Computed values

Formula, Space group, System, Theory, Remark, net spin magnetic moment per cell [μB], Maximum site-projected spin moment [μB]
WMo3Se4Te4, P3m1, "Sb-for-Te substitution (SbTe) (site 2 of 4), 1 in 12", DFT-LDA, doubtful, 0.492, 0.098
In5NP2As2, Cm, "neutral In-on-As antisite (site 2 of 2), 30-atom cell", r2SCAN meta-GGA, doubtful, 0.444, 0.043